Simulation summary

When YCuAsO (No. 129) is calculated with r2SCAN meta-GGA, the average Y Bader charge is 2.13 e, the average Cu Bader charge is 0.20 e, the average As Bader charge is -0.91 e and the average O Bader charge is -1.42 e.
When Ba2Rh6SnAs (No. 148) is calculated with r2SCAN meta-GGA, the average Ba Bader charge is 1.27 e, the average Rh Bader charge is -0.43 e, the average Sn Bader charge is 0.32 e and the average As Bader charge is -0.26 e.
We ran r2SCAN meta-GGA on Sc11Pd4In9 (Cmmm) and found that its average Sc Bader charge is 1.45 e, its average Pd Bader charge is -1.65 e and its average In Bader charge is -1.04 e.
When CaYPd4In2 (P-6m2) is calculated with r2SCAN meta-GGA, the average Ca Bader charge is 1.40 e, the average Y Bader charge is 1.78 e, the average Pd Bader charge is -0.94 e and the average In Bader charge is 0.30 e.
When Mg2Ni2In3 (No. 12) is calculated with r2SCAN meta-GGA, the average Mg Bader charge is 1.53 e, the average Ni Bader charge is -1.17 e and the average In Bader charge is -0.24 e.
We ran r2SCAN+rVV10 on ordered Y3SbTe1.5Se0.5 (No. 12) and found that its average Y Bader charge is 1.67 e, its average Sb Bader charge is -1.89 e, its average Te Bader charge is -1.49 e and its average Se Bader charge is -1.78 e.
When Hf4NbAl3 (P4/mmm) is calculated with r2SCAN meta-GGA, the average Hf Bader charge is 0.78 e, the average Nb Bader charge is -0.71 e and the average Al Bader charge is -0.80 e.
When Na3NpZr2S6 (No. 12) is calculated with r2SCAN meta-GGA, the average Na Bader charge is 0.86 e, the average Np Bader charge is 1.78 e, the average Zr Bader charge is 1.98 e and the average S Bader charge is -1.39 e.
When TaCuGa (No. 139) is calculated with r2SCAN meta-GGA, the average Ta Bader charge is 0.97 e, the average Cu Bader charge is -0.27 e and the average Ga Bader charge is -0.70 e.
When Ti3Ga2Al (No. 65) is calculated with r2SCAN meta-GGA, the average Ti Bader charge is 0.89 e, the average Ga Bader charge is -1.22 e and the average Al Bader charge is -0.22 e.
We ran r2SCAN meta-GGA on LaAgZnAs2 (No. 156) and found that its average La Bader charge is 1.65 e, its average Ag Bader charge is 0.02 e, its average Zn Bader charge is 0.57 e and its average As Bader charge is -1.12 e.
We ran r2SCAN meta-GGA on La5NiZn2 (No. 55) and found that its average La Bader charge is 0.95 e, its average Ni Bader charge is -1.76 e and its average Zn Bader charge is -1.49 e.
When YPaN2Se (No. 107) is calculated with r2SCAN meta-GGA, the average Y Bader charge is 2.02 e, the average Pa Bader charge is 2.49 e, the average N Bader charge is -1.60 e and the average Se Bader charge is -1.31 e.
We ran r2SCAN meta-GGA on Fe4Rh5Au (No. 123) and found that its average Fe Bader charge is 0.70 e, its average Rh Bader charge is -0.51 e and its average Au Bader charge is -0.26 e.
When In5Se (No. 123) is calculated with r2SCAN meta-GGA, the average In Bader charge is 0.19 e and the average Se Bader charge is -0.95 e.
When V9Ir (No. 12) is calculated with r2SCAN meta-GGA, the average V Bader charge is 0.26 e and the average Ir Bader charge is -2.32 e.
When HfNb3Ga2C2 (P3m1) is calculated with r2SCAN meta-GGA, the average Hf Bader charge is 1.61 e, the average Nb Bader charge is 1.28 e, the average Ga Bader charge is -0.78 e and the average C Bader charge is -1.95 e.
When ZnPdRh2O6 (No. 65) is calculated with r2SCAN meta-GGA, the average Zn Bader charge is 1.37 e, the average Pd Bader charge is 1.07 e, the average Rh Bader charge is 1.60 e and the average O Bader charge is -0.94 e.
We ran r2SCAN+rVV10 on SrCaMgAs2 (Cmc21) and found that its average Sr Bader charge is 1.44 e, its average Ca Bader charge is 1.39 e, its average Mg Bader charge is 1.56 e and its average As Bader charge is -2.19 e.
We ran r2SCAN meta-GGA on NbVSn (I4mm) and found that its average Nb Bader charge is 0.20 e, its average V Bader charge is 0.42 e and its average Sn Bader charge is -0.62 e.
When BaRuOF4 (No. 57) is calculated with r2SCAN meta-GGA, the average Ba Bader charge is 1.76 e, the average Ru Bader charge is 2.02 e, the average O Bader charge is -0.92 e and the average F Bader charge is -0.71 e.
When Ti9S2 (I41/amd) is calculated with r2SCAN meta-GGA, the average Ti Bader charge is 0.42 e and the average S Bader charge is -1.91 e.
We ran r2SCAN+U on Sr3Cu2RuO9 (No. 164) and found that its average Sr Bader charge is 1.64 e, its average Cu Bader charge is 1.43 e, its average Ru Bader charge is 2.21 e and its average O Bader charge is -1.11 e.
We ran r2SCAN meta-GGA on L21 Ni2ZrSn and found that its average Ni Bader charge is -0.68 e, its average Zr Bader charge is 1.50 e and its average Sn Bader charge is -0.14 e.